SrZrAu₂ (space group P4/mmm, no. 123) was studied in r2SCAN meta-GGA, where its lowest zone-center optical phonon frequency (negative if imaginary) equals 60.90 cm^-1. La₃AlO (space group Pm3̄m, no. 221) (sheared by +3.38% between the [110] and [001] axes) was studied in PBEsol+D3(BJ), where its lowest zone-center optical phonon frequency (negative if imaginary) equals 87.78 cm^-1. Within DFT (PBEsol), Ag₃AlGa₂O₆ (space group C2/m, no. 12) (-1% [001] uniaxial strain) is found to have a lowest zone-center optical phonon frequency (negative if imaginary) of 86.91 cm^-1. Fe6SnGe (space group P4/mmm) was studied in DFT (PBEsol), where its lowest zone-center optical phonon frequency (negative if imaginary) equals 115.5 cm^-1. LaInO₃ (space group P6₃/mmc, no. 194) (+2.4% equibiaxial strain in (0001)) was studied in DFT (PBEsol), where its lowest zone-center optical phonon frequency (negative if imaginary) equals 71.53 cm^-1. Sr2Fe2OS2Cl2 (space group I4/mmm) (+1% uniaxial strain along [001]) was studied in r2SCAN meta-GGA, where its lowest zone-center optical phonon frequency (negative if imaginary) equals 59.94 cm^-1. Within DFT (PBEsol), YScO₄ (space group Cm, no. 8) (+2% equibiaxial strain in (010)) is found to have a lowest zone-center optical phonon frequency (negative if imaginary) of 159.5 cm^-1, a direction-averaged optical dielectric constant of 4.580 and a zero-frequency electronic refractive index (directional average) of 2.140. CaF2-type CoSi₂ was studied in HISS, where its lowest zone-center optical phonon frequency (negative if imaginary) equals 346.6 cm^-1. CaZn₅O₆ (space group P31m, no. 157) was studied in rigid-ion Morse (force field), where its lowest zone-center optical phonon frequency (negative if imaginary) equals 110.2 cm^-1. Sr₂AgAuO₄ (space group C2/m, no. 12) was studied in DFT-LDA, where its lowest zone-center optical phonon frequency (negative if imaginary) equals 61.42 cm^-1. KLaSn₂O₆ (space group C2/m, no. 12) (with the lattice vectors of KLaTi₂O₆) was studied in r2SCAN meta-GGA, where its lowest zone-center optical phonon frequency (negative if imaginary) equals -107.1 cm^-1, its direction-averaged optical dielectric constant equals 3.200 and its zero-frequency electronic refractive index (directional average) equals 1.789. Within DFT (PBEsol), wurtzite MgTe (-1% [112̄0] uniaxial strain) is found to have a lowest zone-center optical phonon frequency (negative if imaginary) of 35.72 cm^-1, a direction-averaged optical dielectric constant of 5.599 and a zero-frequency electronic refractive index (directional average) of 2.366.